Simulation summary

Ta2C (tantalum hemicarbide) (P-3m1, no. 164), Ru interstitial migration
functional: r²SCAN
QTAIM charge of Ru in the ground-state configuration: -1.59 e

dissociation of adsorbed SiH2Cl2 into adsorbed SiHCl2 and H on the Cl-covered, Si-terminated NbSi2(10-12) surface (9.1 Cl nm⁻²), 1.53 nm² surface supercell
functional: harmonic transition-state theory on r2SCAN+rVV10//rev-vdW-DF2
remark: the same calculation in rev-vdW-DF2 missed its lab check on clean surfaces' barriers; the surface itself rearranges; the layer rearranges into a lower form than its reference; an adsorbed state may be short-lived; it may split as it lands; the layer has a lower arrangement that the search missed; counts from the reactant's rearranged layer; the top may be too high, as its layer is in a higher form than the reactant's; the search may have missed a lower arrangement of the layer; may include a further rebuilding of the surface; the barrier may be far too high, as the top wasn't joined to the reactant; no saddle, as the path falls straight to the products
log10 k_fwd (s⁻¹) at 200 °C: -5.8
log10 k_fwd (s⁻¹) at 300 °C: -3.0
log10 k_fwd (s⁻¹) at 400 °C: -1.0

manganese incorporated on nickel sites at the Σ9 symmetric tilt GB (plane (221), rotation axis [1-10]) in CsCl-type NiAl, solute coverage 1.35 atoms/nm²
functional: r2SCAN + Landauer transport
remark: this method missed its lab check on pure metals' clean boundaries; a lower structure may exist; what a magnetic solute adds depends strongly on the functional; may not be converged
spin-up RA product: 2.09 fΩ m²
spin-down areal resistance: 2.29 fΩ m²

non-crystalline In–Ga–Zn oxide with [In]:[Ga]:[Zn] = 2:1:1, O atom (bonded to 2 In and 1 Ga; to 3 In and 1 Ga without the defect; 3.45 Å from the defect) at an O vacancy with one H 2.3 Å away (charge -1; as H on metal; the missing O was bonded to 1 In and 2 Ga; the metals nearest to the vacant site are Ga at 1.7 Å, In at 1.7 Å, Ga at 2.2 Å, Zn at 3.2 Å and In at 3.2 Å)
functional: r²SCAN
remark: not checked against measurements; a learned potential made the glass; it may ionize in a larger cell; metals trap two of the electrons, and in HSE06 such forms are almost never as stable as charge +1; without the cell's charged background, about 0.2 eV higher per unit of positive charge; with the core hole its sign may differ
initial-state contribution to the O 1s binding energy shift from the average over O atoms in the defect-free film: -0.26 eV
ΔEB(O 1s, initial state) with respect to the same site in the defect-free cell: -0.07 eV

α-AlF3(01-12) at its sixfold-coordinated site, top Al atom (originally bonded to 6 F) carrying 1 PMe3, surface unit cell of 1.92 nm²
functional: r2SCAN+rVV10
remark: a state may be metastable
Bader charge on Al: 2.60 e
net Bader charge of all ligands: 0.15 e
outward movement of the Al atom: -0.04 angstrom
bond length from the Al atom to its nearest bonded surface atom: 1.77 angstrom
number of bonds still linking the Al atom to the surface: 5

Si0.5Ge0.5(100)-(2×1), with one Cl on each dimer atom, etch step (*Ge)GeCl3 + Cl2(g) → *GeCl + GeCl4(g) (Cl2 breaking the last Ge-Ge back bond; once the site has reacted with 2 Cl2), at the Ge that starts bonded to Cl at 2.17, Cl at 2.17, Cl at 2.19 and Ge at 2.57 Å, whose 2.57 Å bond breaks, 1.22 nm² cell
functional: HSE06-D3(BJ)//r2SCAN+rVV10
remark: includes the strain of a crowded layer; its k-points omit Γ, so the gap may be too wide; one random arrangement of the alloy
calculated electronic band gap of the thin slab prior to the step, with surface states included: 2.01 eV
vacuum-aligned HOMO level of the starting slab: -6.84 eV
vacuum-referenced lowest unoccupied eigenvalue of the slab prior to the step: -4.83 eV

TaSi2 (tantalum disilicide) (P6222, no. 180), Os diffusion by exchange with a vacancy, replacing tantalum, with a tantalum-site vacancy as its partner
functional: PBEsol on r2SCAN geometries
remark: the same calculation in r2SCAN missed its lab check; an upper bound
diffusion activation energy at constant vacancy concentration: 5.52 eV

wurtzite aluminum nitride, complex of Ge on the Al site and Zn on the Al site (Ge_Al–Zn_Al), charge 0, atom: Zn with 4 N at 2.00 to 2.06 Å, part of the defect
functional: r²SCAN
ground-state Bader charge of Zn: 1.08 e

cubic strontium titanate, Ca on the Ti site (Ca_Ti)
functional: DD-RSH-CAM
ε(0/-2) − Ev: 1.29 eV
Ec − ε(0/-2): 2.98 eV

the gas-phase protolysis AlH2(C2H5) + H2 → AlH3 + C2H6
functional: CCSD(T)//ωB97X-D3(BJ)
enthalpy of reaction at 298 K: -22.8 kJ/mol

H-covered Si(110) with one adatom bound to each topmost Si, etch step (*Si)(*SiH)2SiI + HI(g) → (*Si)(*SiH)SiI2 + *SiH2 (HI breaking the Si-Si chain bond), 1.25 nm² supercell
functional: rev-vdW-DF2//r2SCAN+rVV10
remark: r2SCAN+rVV10 missed its lab check on barriers; no saddle was found
ΔE‡ relative to the adsorbed reactants: 1.80 eV

α-alumina (R-3c, no. 167), Hg on the Al site (Hg_Al), charge 0, spin 1/2, about C1 symmetry, nucleus: O with 4 Al at 1.84 to 2.00 Å, 6.01 Å from the atom with the most spin
functional: r2SCAN on HSE06 geometries
quadrupolar coupling constant χ of oxygen-17: 2.04 MHz
local spin population from Voronoi analysis: 0.025 electrons